Pb2SnS3 (space group P-3m1) by GGA-PBEsol (remark: doubtful) → shear modulus (VRH average) 33.27 GPa, Hill Young's modulus EH 84.21 GPa, C11 102.0 GPa, C12 30.87 GPa, C13 46.61 GPa, C33 86.53 GPa
LaLuO3 (space group P3m1) by revPBE → cell volume per atom 15 Å³/atom
Cs2AgTiF6 (space group Fm-3m) by GGA-PBE → spin polarisation near the Fermi level 96.58 %, highest spin moment of any atom 0.707 Bohr magnetons
In2AlSbAs2 (space group I-4m2) by r2SCAN meta-GGA → computed direct band gap 0.264 eV
LaScAl2O6 (space group P4/nbm) by r2SCAN meta-GGA → electron effective mass 0.83 m0
MgSnV2O8 (space group Amm2) by GGA-PBE → formation energy -1.9 eV per atom
cubic CaRuO3, on the lattice of SrRuO3 by GGA-PBEsol → near-Fermi-level density of states (DOS, window half-width ≈ 0.2 eV) 0.525 states/eV per atom, spin polarisation near the Fermi level 6.99 %
Sn3GeO8 (space group Immm), +1% biaxial strain in the (100) plane by r2SCAN meta-GGA → d_max from Ge to its first coordination shell 1.990 Å, strain along the (100) plane normal -0.640 %
Mg3Zn4O7 (space group R3m), R3m order with 29% unlike pairs by GGA-PBE → cell volume per atom 12 Å³/atom
MnTe2 (space group Fd-3m) by GGA-PBE → ρ_calc 6.324 g cm⁻³, average nearest-neighbor distance ⟨dNN⟩ 2.690 Å, lattice parameter a 10.92 Å, average distance from the Te site to its 3 nearest neighbors 2.690 Å [measured: MnTe2 (Pa-3): density = 6.15 g/cm³ (from lattice constant)]
PtSe2, 2D form by GGA-PBEsol → EA 4.3 eV
ScGe2InTe5 (space group P3m1) by rVV10 → formation energy -0.4 eV per atom